First-principles data

Q: What does rev-vdW-DF2 give for a sheet of Pt2SSe3 (Pm) (1 layer) (remark: doubtful)?
A: The electron affinity is 4.80 eV.